| compound | case | method | remark | log10 of the forward rate constant in s⁻¹ (200 °C) | log10 of the forward rate constant in s⁻¹ (300 °C) | log10 of the forward rate constant in s⁻¹ (400 °C) |
|---|---|---|---|---|---|---|
| dissociation of adsorbed Ta(CH<sub>3</sub>)<sub>3</sub>Cl<sub>2</sub> into adsorbed Ta(CH<sub>3</sub>)<sub>2</sub>Cl<sub>2</sub> and CH<sub>3</sub> on Si-terminated TaSi<sub>2</sub>(10-12) with 7.9 preadsorbed Cl atoms per nm² | simulation cell of 1.53 nm² in the surface plane | harmonic transition-state theory on rev-vdW-DF2 | this method missed its lab check on clean surfaces' barriers; the surface itself rearranges; the layer rearranges into a lower form than its reference; counts from the reactant's rearranged layer; the top may be too high, as its layer is in a higher form than the reactant's; may include a further rebuilding of the surface; DFT didn't follow the whole path; may be too fast, as any rise to the separated fragments isn't counted | 1.4 | 3.1 | 4.3 |